Computed values

r²SCAN+D3(BJ)-ATM predicts that ordered Ta<sub>0.5</sub>Nb<sub>0.5</sub>N (space group P-6m2) has a formation energy from the elements of -1.3 eV atom⁻¹. WC gives W<sub>2</sub>MoN<sub>3</sub> (space group P-6m2) a formation energy from the elements of -0.6 eV atom⁻¹.